DFT results

compound, space group, system, theory, average DOS within approximately ±0.4 eV of the Fermi level [states/eV per atom]
La2Zn3GaGe4, No. 115, "neutral zinc antisite on the lanthanum site (Zn(La)), periodic cell with 30 atoms", r²SCAN, 0.271
Sc2MoCr, No. 99, "neutral molybdenum vacancy (V(Mo)), periodic cell with 32 atoms", r²SCAN, 1.011
MgRu2B2, No. 127, "platinum on the ruthenium site (Pt(Ru)), 1-in-12 replacement", optB88-vdW, 0.370
ScRh2Pt, No. 123, "silver on the rhodium site (Ag(Rh)), 6.25% Ag substitution", OFR2, 0.873